{"formula": "tetragonal MnCoNi6", "sg": "P4/mmm", "case": "biaxially strained by +1.5% in the (001) plane", "xc": "MACE-MPA-0 (machine-learned potential)", "energy difference ΔE with respect to the unstrained lattice [meV atom⁻¹]": 4.087, "average in-plane stress (σxx + σyy)/2 (tensile > 0) [GPa]": 3.720}
{"formula": "trigonal HgCd2S2Se", "sg": "P3m1", "case": "biaxially strained by -1.6% in the (0001) plane", "xc": "PBEsol", "energy difference ΔE with respect to the unstrained lattice [meV atom⁻¹]": 4.193, "average in-plane stress (σxx + σyy)/2 (tensile > 0) [GPa]": -1.525}
{"formula": "Ba2TiVS6", "sg": "P-3m1", "case": "+1.5% biaxial strain in the (0001) plane", "xc": "PBEsol", "energy difference ΔE with respect to the unstrained lattice [meV atom⁻¹]": 3.058, "average in-plane stress (σxx + σyy)/2 (tensile > 0) [GPa]": 1.659}
{"formula": "cubic perovskite SZO", "case": "biaxially strained by +3% in the (111) plane", "xc": "MACE-MPA-0 (machine-learned potential)", "energy difference ΔE with respect to the unstrained lattice [meV atom⁻¹]": 21.45, "average in-plane stress (σxx + σyy)/2 (tensile > 0) [GPa]": 7.580}
{"formula": "orthorhombic ordered Si0.5Ge0.5", "sg": "Ama2", "case": "+1.6% axial strain along [100] at fixed cross-section", "xc": "GFN1-xTB (tight binding)", "energy difference ΔE with respect to the unstrained lattice [meV atom⁻¹]": 2.382, "uniaxial stress (+ tensile, − compressive) [GPa]": 2.038}
{"formula": "Sn2Ge3Si3", "sg": "Cm", "case": "-2.4% uniaxial strain along [100]", "xc": "GFN1-xTB (tight binding)", "energy difference ΔE with respect to the unstrained lattice [meV atom⁻¹]": 4.422, "uniaxial stress (+ tensile, − compressive) [GPa]": -2.259}
{"formula": "trigonal InGaAlP3", "sg": "P3m1", "case": "-0.75% uniaxial deformation along [1-100]", "xc": "GFN1-xTB (tight binding)", "energy difference ΔE with respect to the unstrained lattice [meV atom⁻¹]": 0.362, "uniaxial stress (+ tensile, − compressive) [GPa]": -0.682}
{"formula": "orthorhombic ordered YRuGe0.5Si0.5", "sg": "Pmn2_1", "case": "+1% uniaxial deformation along [100]", "xc": "PET-OMat-S (machine-learned potential)", "energy difference ΔE with respect to the unstrained lattice [meV atom⁻¹]": 0.642, "uniaxial stress (+ tensile, − compressive) [GPa]": 1.133}
{"formula": "w-boron nitride", "sg": "P6_3mc", "case": "biaxially strained by -0.75% in the (0001) plane", "xc": "PBEsol", "energy difference ΔE with respect to the unstrained lattice [meV atom⁻¹]": 2.326, "average in-plane stress (σxx + σyy)/2 (tensile > 0) [GPa]": -8.434}
{"formula": "tetragonal FeCu3", "sg": "P4/mmm", "case": "biaxially strained by +2.4% in the (001) plane", "xc": "EAM (force field)", "remark": "doubtful", "energy difference ΔE with respect to the unstrained lattice [meV atom⁻¹]": 2.592, "average in-plane stress (σxx + σyy)/2 (tensile > 0) [GPa]": 1.197}
{"formula": "tetragonal La2FeCoSi2", "sg": "P-4m2", "case": "biaxially strained by -2.25% in the (001) plane", "xc": "PBEsol", "energy difference ΔE with respect to the unstrained lattice [meV atom⁻¹]": 12.12, "average in-plane stress (σxx + σyy)/2 (tensile > 0) [GPa]": -4.413}
{"formula": "trigonal Tl2LiInCl6", "sg": "P-3m1", "case": "+2% axial strain along [0001] at fixed cross-section", "xc": "PBE", "energy difference ΔE with respect to the unstrained lattice [meV atom⁻¹]": 0.647, "uniaxial stress (+ tensile, − compressive) [GPa]": 0.476}